Calculated properties

| Compound | Symmetry | Case | Functional | Remark | Result |
|---|---|---|---|---|---|
| tetragonal ditantalum silicide | I4/mcm, no. 140 | Cu(Si), 1 of 8 replaced | r2SCAN meta-GGA | - | density of states within about 0.4 eV of the Fermi energy 0.536 states/eV per atom |
| Au1 P1 Sr1 | - | thin (100)-oriented layer, about 8 Å thick, orientation given in the ordered crystal's axes, with mercury in place of the outermost gold | r2SCAN meta-GGA | - | workfunction 3.3 eV |
| triclinic H1 In1 O3 S1 | P-1, no. 2 | - | DFT (PBEsol) | doubtful | directionally averaged hole effective mass (harmonic mean) 1.942 m₀ |
| monoclinic F4 Fe1 Mg1 | C2/c, no. 15 | - | DFT (PBEsol) | - | net magnetic moment μ 0.7 Bohr magnetons per atom |
| rhombohedral Cr3 Hf2 N7 Ti2 | R3m, no. 160 | C(N) (site 6 of 7), C doping level: 14.3% | N12 | - | density of states within about 0.4 eV of the Fermi energy 0.342 states/eV per atom; spin polarization near EF -19.68 %; M_tot per cell 6.016 μ_B; largest local magnetic moment (spin contribution) 2.171 μ_B |
| triclinic Ba1 Ca3 F8 O6 W2 | P1, no. 1 | - | PET-OMAD-S (machine-learned potential) | - | volume per atom 14 A^3/atom |
| tetragonal Cu1 Ni1 Si2 Zr1 | I-4m2, no. 119 | - | HSE06 hybrid DFT | - | density of states within about 0.4 eV of the Fermi energy 0.218 states/eV per atom |
| orthorhombic N4 Ta2 Zr1 | Cmcm, no. 63 | As(N) (next to 4 Ta), As doping level: 12.5% | vdW-DF3-opt2 | - | density of states within about 0.4 eV of the Fermi energy 0.226 states/eV per atom |
| orthorhombic Ir1 La1 Zn1 | Pnma, no. 62 | neutral Va(Zn), supercell of 24 atoms | HISS | - | density of states within about 0.4 eV of the Fermi energy 0.379 states/eV per atom |
| orthorhombic Se1 Sn1 Te1(110) slab | Pnma, no. 62 | 7.8 Å thick film | HSEsol | doubtful: it includes the strain energy of another functional's geometry | surface energy γ 0.3 J/m2 |
| triclinic Se5 Ti3 | P-1, no. 2 | I(Se) (site 3 of 5), 1 of 20 replaced | r2SCAN meta-GGA | - | unit cell dimension a 6.271 angstrom; b 7.153 angstrom; c 8.691 angstrom; average distance from the dopant site to its 4 nearest neighbors 2.879 angstrom; relative change in mean atomic volume 2.196 % |
| Au5Cu3 | P4/mmm | (110) surface, 6.0 Å film | DFT (PBEsol) | doubtful | density of states within about 0.2 eV of the Fermi energy 0.327 states/eV per atom |